DFT results

Within DFT (r2SCAN), Ag9 Li1 (P4/mmm) (cell parameters taken from Ag9Cu) (remark: without LO-TO splitting) is found to have a top zone-centre optical mode of 355 cm⁻¹.
Cu1 Hf1 Ir1 (Cmcm) (biaxially strained by -2.25% in the (010) plane, cell otherwise fixed) was studied in DFT (r2SCAN) (remark: without LO-TO splitting), where its top zone-centre optical mode equals 264 cm⁻¹.
Cl1 Li1 O1 Rb2 (P4/mmm) was studied in DFT-PBEsol (remark: without LO-TO splitting), where its top zone-centre optical mode equals 670 cm⁻¹.
ordered SrSe0.8Te0.2 (Immm) ([001] axis strained by +3.6%, remaining dimensions unchanged) was studied in DFT (r2SCAN) (remark: without LO-TO splitting), where its top zone-centre optical mode equals 169 cm⁻¹.
MgYAuAg (F-43m) was studied in DFT (r2SCAN) (remark: without LO-TO splitting), where its top zone-centre optical mode equals 209 cm⁻¹.
Cu1 Pb1 Sc1 (F-43m) (cell parameters taken from ScAuPb) was studied in DFT (r2SCAN) (remark: without LO-TO splitting), where its top zone-centre optical mode equals 162 cm⁻¹.
Sc2PN (P4/mmm) (at 4.5 GPa) was studied in DFT-PBEsol (remark: without LO-TO splitting), where its top zone-centre optical mode equals 482 cm⁻¹.
Mg4 S1 Se1 Te3 Zn1 (Cm) was studied in DFT (r2SCAN) (remark: without LO-TO splitting), where its top zone-centre optical mode equals 339 cm⁻¹.
B2 NiMn ([001] axis strained by +4.5%, remaining dimensions unchanged) was studied in PET-OMat-S (machine-learned potential) (remark: without LO-TO splitting), where its top zone-centre optical mode equals 226 cm⁻¹.
Within PET-OMAD-S (machine-learned potential), MgPb3Sn2Te6 (P3m1) (remark: without LO-TO splitting) is found to have a top zone-centre optical mode of 201 cm⁻¹.
Ge2 Mg2 P3 Sb1 (C2) was studied in DFT-PBEsol (remark: without LO-TO splitting), where its top zone-centre optical mode equals 370 cm⁻¹.
Within DFT-PBEsol, O5 Sr2 Y2 (C2/m) (remark: without LO-TO splitting) is found to have a top zone-centre optical mode of 524 cm⁻¹.
Ba1 Ge1 Zn1 (P6_3/mmc) was studied in DFT (r2SCAN) (remark: without LO-TO splitting), where its top zone-centre optical mode equals 190 cm⁻¹.
Within PET-OMat-S (machine-learned potential), Pb1 S4 Zn3 (P-43m) (remark: without LO-TO splitting) is found to have a top zone-centre optical mode of 283 cm⁻¹.
Cu2NiPbO4 (P2/m) (on the lattice of Cu2NiSnO4) was studied in DFT (r2SCAN) (remark: without LO-TO splitting), where its top zone-centre optical mode equals 718 cm⁻¹.
Within SevenNet-0 (machine-learned potential), C1 N5 Nb1 Ti5 (P3m1) (remark: without LO-TO splitting) is found to have a top zone-centre optical mode of 632 cm⁻¹.